As measured, MgTe (P63mc) has a band gap of 3.49 eV (β, wurtzite, direct).
Task: estimate the HSE06+D3(BJ) result for wurtzite MgTe.
Answer: calculated energy gap 3.28 eV

Q: What does TPSS give for TiMoN2 (space group Pmm2)?
A: The density of electronic states g(E) within roughly 0.4 eV on either side of the Fermi level is 0.133 states/eV per atom.

Experimentally, Ti (phase not stated) has a mean surface energy of 1.7 J/m² (high temperature, printed temperature unit doubtful).
Task: estimate the MEAM (force field) result for the (111) surface of Ti (space group Fm-3m) (9.5 Å film).
Answer: surface energy per unit area 2.05 J m-2

Task: estimate the DFT (PBE) result for Pd6GeSi2 (space group P3).
Answer: a-axis lattice constant 6.636 Å and lattice parameter c 3.488 Å